{"formula": "Ru2TaTi", "sg": "P4/mmm, no. 123", "xc": "PBEsol", "enthalpy of formation [eV/atom]": -0.52}
{"formula": "CoNi2Fe2", "sg": "P4/n, no. 85", "case": "2:2 superlattice", "xc": "PBEsol", "enthalpy of formation [eV/atom]": 0.05}
{"formula": "ordered Pt3Sb0.5As0.5", "sg": "I4mm, no. 107", "case": "1:1 superlattice", "xc": "PBEsol", "remark": "doubtful: it includes the strain energy of another functional's geometry", "enthalpy of formation [eV/atom]": -0.11}
{"formula": "PbCdCs2Cl6", "sg": "Fm-3m, no. 225", "xc": "PBEsol", "enthalpy of formation [eV/atom]": -1.54}